{"formula": "InGaAl₂N₄", "sg": "Pm", "case": "point defect C_N (next to 3 Al and 1 Ga), 12.5% C substitution", "xc": "DFT-PBE", "total spin magnetic moment of the cell [Bohr magnetons]": 0.912, "highest spin magnetic moment among all atomic sites [Bohr magnetons]": 0.316}
{"formula": "β-Si₃N₄", "case": "point defect C_N (site 1 of 2), sublattice concentration 1/16", "xc": "DFT-PBEsol", "total spin magnetic moment of the cell [Bohr magnetons]": 1, "highest spin magnetic moment among all atomic sites [Bohr magnetons]": 0.378}
{"formula": "BiBr₃", "sg": "P-31m", "case": "point defect Te_Br, 5.56% Te substitution", "xc": "PBE+D3(BJ)", "total spin magnetic moment of the cell [Bohr magnetons]": 0.999, "highest spin magnetic moment among all atomic sites [Bohr magnetons]": 0.417}
{"formula": "Ge3Si", "sg": "C2/m", "case": "Mn substituting for Si, 1 in 12", "xc": "DFT-PBE", "remark": "doubtful", "total spin magnetic moment of the cell [Bohr magnetons]": 3.033}
{"formula": "Ba₂ZrSnO₆", "sg": "Fm-3m", "case": "point defect N_O, sublattice concentration 1/24", "xc": "r2SCAN+rVV10", "total spin magnetic moment of the cell [Bohr magnetons]": 1, "highest spin magnetic moment among all atomic sites [Bohr magnetons]": 0.538}
{"formula": "HfTi₂VO₈", "sg": "P2/m", "case": "neutral point defect Liᵢ, calculated in a cell of 24 atoms", "xc": "DFT-PBEsol", "total spin magnetic moment of the cell [Bohr magnetons]": 3, "highest spin magnetic moment among all atomic sites [Bohr magnetons]": 1.351}
{"formula": "MgScAlO₄", "sg": "R3m", "case": "point defect Sn_Al, 1 in every 4, with +0.5% equibiaxial strain parallel to (0001) in the ordered crystal's frame", "xc": "PBE0", "remark": "doubtful", "total spin magnetic moment of the cell [Bohr magnetons]": 0.500, "highest spin magnetic moment among all atomic sites [Bohr magnetons]": 0.143}
{"formula": "GaAlAs2", "sg": "Cm", "case": "neutral Al vacancy (site 1 of 3), 36-atom cell", "xc": "DFT-r2SCAN", "remark": "doubtful: the moment doesn't fit the electron count, so bands are partly filled on this k-mesh", "total spin magnetic moment of the cell [Bohr magnetons]": 1.101, "highest spin magnetic moment among all atomic sites [Bohr magnetons]": 0.215}
{"formula": "SiGe5N8", "sg": "Pm", "case": "neutral N vacancy (site 2 of 8), 28-atom cell", "xc": "DFT-PBE", "total spin magnetic moment of the cell [Bohr magnetons]": 1, "highest spin magnetic moment among all atomic sites [Bohr magnetons]": 0.243}
{"formula": "KAuS", "sg": "Cmcm", "case": "point defect P_S, sublattice concentration 1/8", "xc": "DFT-PBEsol", "total spin magnetic moment of the cell [Bohr magnetons]": 1, "highest spin magnetic moment among all atomic sites [Bohr magnetons]": 0.253}
{"formula": "SnSi4C5", "sg": "R3m", "case": "neutral C vacancy (site 4 of 5), 40-atom cell", "xc": "DFT-r2SCAN", "remark": "doubtful: the moment doesn't fit the electron count, so bands are partly filled on this k-mesh", "total spin magnetic moment of the cell [Bohr magnetons]": 1.125, "highest spin magnetic moment among all atomic sites [Bohr magnetons]": 0.211}
{"formula": "wurtzite AlN", "sg": "P63mc", "case": "Si substituting for N, 1 in 18", "xc": "DFT-PBEsol", "total spin magnetic moment of the cell [Bohr magnetons]": 1, "highest spin magnetic moment among all atomic sites [Bohr magnetons]": 0.197}
{"formula": "ZnGeO₃ ilmenite", "case": "neutral point defect Fᵢ, calculated in a cell of 40 atoms", "xc": "DFT-PBEsol", "total spin magnetic moment of the cell [Bohr magnetons]": 1, "highest spin magnetic moment among all atomic sites [Bohr magnetons]": 0.242}
{"formula": "y-Y₂Si₂O₇", "case": "point defect Zr_Y, sublattice concentration 1/8", "xc": "DFT-PBE", "total spin magnetic moment of the cell [Bohr magnetons]": 1, "highest spin magnetic moment among all atomic sites [Bohr magnetons]": 0.418}
{"formula": "15R-zinc sulfide", "case": "substitutional boron impurity at the zinc site (site 3 of 5), 20% B", "xc": "SCAN", "remark": "doubtful: the moment doesn't fit the electron count, so bands are partly filled on this k-mesh", "total spin magnetic moment of the cell [Bohr magnetons]": 0.625, "highest spin magnetic moment among all atomic sites [Bohr magnetons]": 0.269}
{"formula": "gamma-Ge₃N₄", "case": "point defect Al_Ge (4-fold site), sublattice concentration 1/12", "xc": "DFT (LDA)", "total spin magnetic moment of the cell [Bohr magnetons]": 0.916, "highest spin magnetic moment among all atomic sites [Bohr magnetons]": 0.099}